Computed values

crystal; space group; method; result; measured
CuIrF6; P-1; r2SCAN shifted to the HSE06 gap; "n_∞ 2.21; ε_∞ 4.88; refractive index n (λ = 589 nm) 3.48; Δn (long-wavelength limit) 0.276; double refraction for 589 nm light 1.645; photon energy at which the direct absorption coefficient reaches 1 μm⁻¹ 2.11 eV"; -
cubic perovskite KMnF3; Pm-3m; r2SCAN+U shifted to the HSE06 gap; "n_∞ 1.47; ε_∞ 2.16; refractive index n (λ = 589 nm) 1.48; Abbe number 74; photon energy at which the direct absorption coefficient reaches 1 μm⁻¹ 6.21 eV; calculated optical absorption onset relative to E_g 1.10 eV"; refractive index 1.447 (at 589 nm), electronic permittivity 2.07 (infrared reflection)
RbMgInF6; Imma; r2SCAN shifted to the HSE06 gap; "n_∞ 1.39; ε_∞ 1.94; refractive index n (λ = 589 nm) 1.40; Δn (long-wavelength limit) 0.012; double refraction for 589 nm light 0.013; Abbe number 90"; -
B2TeO5; C2/c; r2SCAN+rVV10 shifted to the HSE06 gap; "n_∞ 1.75; ε_∞ 3.08; refractive index n (λ = 589 nm) 1.78; Δn (long-wavelength limit) 0.083; double refraction for 589 nm light 0.087; Abbe number 38"; -
In3AsO7; C222_1; r2SCAN shifted to the HSE06 gap; "n_∞ 2.01; ε_∞ 4.03; refractive index n (λ = 589 nm) 2.06; Δn (long-wavelength limit) 0.026; double refraction for 589 nm light 0.022; photon energy at which the direct absorption coefficient reaches 1 μm⁻¹ 3.65 eV"; -
digold sulfide; Pn-3m; r2SCAN shifted to the HSE06 gap; "n_∞ 2.61; ε_∞ 6.84; refractive index n (λ = 589 nm) 2.81; Abbe number 9.7; photon energy at which the direct absorption coefficient reaches 1 μm⁻¹ 2.89 eV; calculated optical absorption onset relative to E_g 0.00 eV"; -
C4H14Cl4HgN2; P2_1/c; r2SCAN+rVV10 shifted to the HSE06 gap; "n_∞ 1.77; ε_∞ 3.13; refractive index n (λ = 589 nm) 1.81; Δn (long-wavelength limit) 0.028; double refraction for 589 nm light 0.024; Abbe number 27"; -
Cs3K3HgF8; R-3m; r2SCAN shifted to the HSE06 gap; "n_∞ 1.47; ε_∞ 2.17; refractive index n (λ = 589 nm) 1.48; Δn (long-wavelength limit) 0.005; double refraction for 589 nm light 0.005; Abbe number 63"; -
Rb2MgSn; Cmcm; r2SCAN shifted to the HSE06 gap; "n_∞ 3.26; ε_∞ 10.6; refractive index n (λ = 589 nm) 3.26; Δn (long-wavelength limit) 0.615; double refraction for 589 nm light 1.685; photon energy at which the direct absorption coefficient reaches 1 μm⁻¹ 0.85 eV"; -
TiV3(PO4)6; R3; r2SCAN+U shifted to the HSE06 gap; "n_∞ 2.05; ε_∞ 4.22; refractive index n (λ = 589 nm) 2.50; Δn (long-wavelength limit) 0.013; double refraction for 589 nm light 0.092; photon energy at which the direct absorption coefficient reaches 1 μm⁻¹ 2.08 eV"; -
SrCa5S6; C2/m; r2SCAN shifted to the HSE06 gap; "n_∞ 2.12; ε_∞ 4.47; refractive index n (λ = 589 nm) 2.19; Δn (long-wavelength limit) 0.000; double refraction for 589 nm light 0.000; Abbe number 20"; -
Cs2SrCu2Cl6; C2/m; r2SCAN+rVV10 shifted to the HSE06 gap; "n_∞ 1.70; ε_∞ 2.89; refractive index n (λ = 589 nm) 1.73; Δn (long-wavelength limit) 0.025; double refraction for 589 nm light 0.025; Abbe number 36"; -
Ba3MnHf2O9; P-3m1; r2SCAN+U shifted to the HSE06 gap; "n_∞ 2.17; ε_∞ 4.69; refractive index n (λ = 589 nm) 2.24; Δn (long-wavelength limit) 0.001; double refraction for 589 nm light 0.002; Abbe number 21"; -
K3V5O14; P31m; r2SCAN shifted to the HSE06 gap; "n_∞ 2.04; ε_∞ 4.17; refractive index n (λ = 589 nm) 2.14; Δn (long-wavelength limit) 0.099; double refraction for 589 nm light 0.166; Abbe number 13"; -
SrCrF6; C2/m; r2SCAN+U shifted to the HSE06 gap; "n_∞ 1.64; ε_∞ 2.68; refractive index n (λ = 589 nm) 1.67; Δn (long-wavelength limit) 0.088; double refraction for 589 nm light 0.100; Abbe number 25"; -
FeHf2F11; Ibam; r2SCAN+U shifted to the HSE06 gap; "n_∞ 1.55; ε_∞ 2.39; refractive index n (λ = 589 nm) 1.56; Δn (long-wavelength limit) 0.030; double refraction for 589 nm light 0.033; Abbe number 54"; -